First-principles data

crystal & system & method & remark & infrared intensity (per cell, field normal to the surface) [km/mol] \\
\hline
α-cristobalite SiO$_{2}$(101) surface with 4.9 single silanol groups per nm² & band of the Si-O stretch of OH bonded to Hf and Si (one mode per cell) at the reacting site before the step O-HfCl3* + tBuOH → O-HfCl2(OtBu)* + HCl (earlier: HfCl4 binds at O-H and loses Cl as HCl), cell area 1.6 nm² & PBEsol & not checked against measurements; less sure, as it couples to atoms that were held & 40 \\